DFT results

SnCdTl2Te4 [I-42m] by HSE06 -> calculated least direct gap 0.91 eV, calculated band gap with spin-orbit coupling 0.68 eV
Bi7Ca12Ge12SbO48 [R3], ISPIN = 1 by r2SCANh -> calculated least direct gap 3.73 eV, density 5.69 g/cm³
iron tellurate [P4_2/mnm] by r2SCAN -> calculated least direct gap 1.61 eV
Cu2GeTe2S [Cc] by HSE06 -> calculated least direct gap 0.15 eV
GdGaO3 [Pnma] by HSE06 -> calculated least direct gap 5.73 eV
Ca2GeO4 [Pnma] by HSE06 -> calculated least direct gap 5.60 eV, calculated band gap with spin-orbit coupling 5.50 eV
Sr2Ta2O7 [Cmcm] by HSE06 -> calculated least direct gap 4.50 eV, density 6.99 g/cm³, energy above competing phases -21 meV/atom [lab value: band gap 4.6 eV (powder)]
Zn2SrAs2 [Pnma] by HSE06 -> calculated least direct gap 1.08 eV, calculated band gap with spin-orbit coupling 1.00 eV